formula, space group, system, method, remark, result, experiment
Sn2Ge2SSe3, #160, -0.75% uniaxial strain along [11-20], PBEsol, doubtful: it relaxed to a cell whose proportions differ from the given one's by over 8%, strain energy Es 0.256 meV atom⁻¹; longitudinal stress in uniaxial tension (+) or compression (−) -0.472 GPa, -
pyrite-type PtN2, -, "+1.5% uniaxial strain along [001], other dimensions held", MACE-MPA-0 (machine-learned potential), -, strain energy Es 3.318 meV atom⁻¹; longitudinal stress in uniaxial tension (+) or compression (−) 7.101 GPa, -
BeO2, #205, -1% biaxial strain in the (001) plane, PBEsol, -, strain energy Es 1.649 meV atom⁻¹; ⟨σ∥⟩ (tension positive) -4.169 GPa, -
TiAl2Si, #139, on the lattice of ZrAl2Si, HSE06, without LO-TO splitting, ω_max(Γ) 331 1/cm, -
Cu3NbS2Te2, Cmm2, on the lattice of Cu3VS2Te2, r²SCAN, -, mean nearest-neighbour distance 2.379 Å; Nb-site bond length averaged over the 2 nearest neighbours 2.312 Å, -
Au2HgSnTe4, #121, -, AM05, doubtful: it includes the strain energy of another functional's geometry, formation energy from the elements -0.10 eV/atom, -
Ga2AlBAs4, #111, -, GFN1-xTB (tight binding), -, Hill shear modulus 35.11 GPa; E_VRH 90.68 GPa; c11 109.5 GPa; c12 54.56 GPa; c13 54.57 GPa; c33 105.5 GPa, -
Ca3ZnO4, #65, -1.6% uniaxial strain along [001], DD-RSH-CAM, -, calculated electronic band gap 6.14 eV, -
Rb3K2AgO2Te, P-4m2, -, r²SCAN, -, mass per unit volume 3.414 g/cc; mean nearest-neighbour distance 2.626 Å; lattice constant a 5.526 Å; unit-cell edge length c 9.588 Å; mean interatomic distance between rubidium and its 2 nearest neighbouring atoms 2.779 Å; mean interatomic distance between potassium and its 2 nearest neighbouring atoms 2.782 Å, -
Pb3Sn2ZnTe6, #12, -, MACE-MPA-0 (machine-learned potential), -, lowest optical phonon frequency at Γ (imaginary shown as negative) -73.22 1/cm, -
YLuV2Se8, #82, +0.75% biaxial strain in the (001) plane, PBEsol, -, strain energy Es 0.776 meV atom⁻¹; ⟨σ∥⟩ (tension positive) 0.694 GPa, -
CsK5Bi2, #156, -, PET-MAD-S 1.6 (machine-learned potential), without LO-TO splitting, ω_max(Γ) 120 1/cm, -
K2SO4, #139, -, TM, doubtful: the gap is so narrow that the bands may be crossed or inverted, calculated electronic band gap 0.12 eV, -
K2MgGeO4, I-4, -, vdW-DF-C09, -, average electron effective mass 0.41 m_e, -
In7P2As3Sb2, #160, -, HSE06, -, average volume per atom 29.4 Å³/atom, -
CoPtCu10, #12, at 1.5 GPa, WC, -, net magnetization 0.10 Bohr magnetons per atom, -
CsRbAgSb, #40, +1.5% biaxial strain in the (001) plane, r²SCAN, -, lowest optical phonon frequency at Γ (imaginary shown as negative) 31.67 1/cm; average high-frequency dielectric constant 5.995; long-wavelength index of refraction (isotropic average) 2.449, -
VNb2C2, Immm, -, HSE06, -, electronic density of states near the Fermi level (within about 0.2 eV) 0.308 states/eV per atom, -
CdSnS2, C2/m, -, PET-OMat-S (machine-learned potential), -, formation energy from the elements -0.45 eV/atom, -
CaAgPtGe2, #119, -, PET-OMAD-S (machine-learned potential), -, lowest optical phonon frequency at Γ (imaginary shown as negative) 55.72 1/cm, -
Zn5S3Te2, #5, -, PBEsol, -, average electron effective mass 0.12 m_e, -
Hf2PtNiGe2, #160, -, MACE-MPA-0 (machine-learned potential), -, lowest optical phonon frequency at Γ (imaginary shown as negative) 78.49 1/cm, -
β-BeO, -, +0.5% uniaxial strain along [001], HSE06, -, calculated electronic band gap 9.06 eV, unstrained BeO (P63mc): band gap = 10.6 eV
Cu2ZnSiS2Se2, Fmm2, -3% biaxial strain in the (001) plane, HSE06, -, first-shell Zn bond distance (max.) 2.431 Å; εzz (z normal to the (001) plane) 3.475 %, -